Computed values

Si3H8(ads) on Si-terminated t-WSi2(112) (O precoverage = 12.9 nm⁻²) (surface cell area 1.24 nm²) was studied in rev-vdW-DF2 (remark: the surface itself rearranges; it may split as it lands; may include a further rebuilding of the surface), where its longest Si-H bond length in the adsorbate equals 1.54 Å and its silicon–silicon bond length in the adsorbate equals 2.35 Å.

Within rev-vdW-DF2, the Si3H8 adsorbate on the silicon-terminated (10-12) face of NbSi2 already covered by 13.7 additional silicon atoms per square nanometer (surface cell area 1.53 nm²) (remark: the layer has a lower arrangement that the search missed) is found to have a longest Si-H bond length in the adsorbate of 1.50 Å and a silicon–silicon bond length in the adsorbate of 2.35 Å.

Within rev-vdW-DF2, adsorbed Si2H6 on iPr-amd-precovered (1.3 nm⁻²) Ni/Si-terminated NiSi(111) (1.54 nm² cell, iPr-amd: N,N'-diisopropylacetamidinate) (remark: an adsorbed state may be short-lived) is found to have a longest Si-H bond length in the adsorbate of 1.50 Å and a silicon–silicon bond length in the adsorbate of 2.35 Å.

Within rev-vdW-DF2, Si3H8 adsorbed on Si-terminated PtSi(011) (axes b < a < c) precovered with 3.8 CH2CHCH2 per nm² (1.58 nm² cell) is found to have a longest Si-H bond length in the adsorbate of 1.50 Å and a silicon–silicon bond length in the adsorbate of 2.35 Å.

Si2H6 adsorbed on Si-terminated CoSi2(111) precovered with 3.4 (EtCp) per nm² (surface cell area 1.49 nm²) was studied in rev-vdW-DF2 (remark: the layer has a lower arrangement that the search missed), where its longest Si-H bond length in the adsorbate equals 1.50 Å and its silicon–silicon bond length in the adsorbate equals 2.35 Å.